Simulation summary

MgAu$_8$Al$_2$ (C2/m, #12) / DFT (r2SCAN) / states at the Fermi level per eV per atom of its element (Au 5d): 0.060 / states at the Fermi level per eV per atom of its element (Al 3p): 0.30
Ba2ZnIn (P4/mmm) / DFT (r2SCAN) / states at the Fermi level per eV per atom of its element (Ba 5d): 0.61 / states at the Fermi level per eV per atom of its element (Zn 3d): 0.004 / states at the Fermi level per eV per atom of its element (In 5s): 0.039 / states at the Fermi level per eV per atom of its element (In 5p): 1.08
PdPt$_4$Zn$_5$ (P4/mmm, #123) / DFT (r2SCAN) / states at the Fermi level per eV per atom of its element (Pd 4d): 0.10 / states at the Fermi level per eV per atom of its element (Pt 5d): 0.16 / states at the Fermi level per eV per atom of its element (Zn 3d): 0.008
Sr3Pd2Sn7 (Cmmm) / DFT (r2SCAN) / states at the Fermi level per eV per atom of its element (Sr 4d): 0.36 / states at the Fermi level per eV per atom of its element (Pd 4d): 0.22 / states at the Fermi level per eV per atom of its element (Sn 5s): 0.074 / states at the Fermi level per eV per atom of its element (Sn 5p): 0.45
V$_2$CrB$_2$ (P4/mbm, #127) / DFT (r2SCAN) / states at the Fermi level per eV per atom of its element (V 3d): 0.38 / states at the Fermi level per eV per atom of its element (Cr 3d): 0.45 / states at the Fermi level per eV per atom of its element (B 2p): 0.057
Lu$_3$CdN (Pm-3m, #221) / DFT (r2SCAN) / states at the Fermi level per eV per atom of its element (Lu 5d): 0.22 / states at the Fermi level per eV per atom of its element (Lu 4f): 0.00 / states at the Fermi level per eV per atom of its element (Cd 4d): 0.011 / states at the Fermi level per eV per atom of its element (N 2p): 0.005
CrCo5Ga4 (P4/mmm) / DFT (r2SCAN) / states at the Fermi level per eV per atom of its element (Cr 3d): 1.17 / states at the Fermi level per eV per atom of its element (Co 3d): 0.39 / states at the Fermi level per eV per atom of its element (Ga 4s): 0.009 / states at the Fermi level per eV per atom of its element (Ga 4p): 0.11
LaPd$_2$In$_4$ (Pnma, #62) / DFT (r2SCAN) / states at the Fermi level per eV per atom of its element (La 5d): 0.56 / states at the Fermi level per eV per atom of its element (La 4f): 0.096 / states at the Fermi level per eV per atom of its element (Pd 4d): 0.16 / states at the Fermi level per eV per atom of its element (In 5s): 0.058 / states at the Fermi level per eV per atom of its element (In 5p): 0.31
PdCu2Ag (Cmmm) / DFT (r2SCAN) / states at the Fermi level per eV per atom of its element (Pd 4d): 0.22 / states at the Fermi level per eV per atom of its element (Cu 3d): 0.11 / states at the Fermi level per eV per atom of its element (Ag 4d): 0.028
FeNi2 (C2/m) / DFT (r2SCAN) / states at the Fermi level per eV per atom of its element (Fe 3d): 0.59 / states at the Fermi level per eV per atom of its element (Ni 3d): 0.69
Rh4Sn3Si (Pm) / DFT (r2SCAN) / states at the Fermi level per eV per atom of its element (Rh 4d): 0.38 / states at the Fermi level per eV per atom of its element (Sn 5s): 0.054 / states at the Fermi level per eV per atom of its element (Sn 5p): 0.30 / states at the Fermi level per eV per atom of its element (Si 3p): 0.26
Sr2Ga2Sn3 (Cmcm) / DFT (r2SCAN) / states at the Fermi level per eV per atom of its element (Sr 4d): 0.32 / states at the Fermi level per eV per atom of its element (Ga 4s): 0.16 / states at the Fermi level per eV per atom of its element (Ga 4p): 0.32 / states at the Fermi level per eV per atom of its element (Sn 5s): 0.075 / states at the Fermi level per eV per atom of its element (Sn 5p): 0.36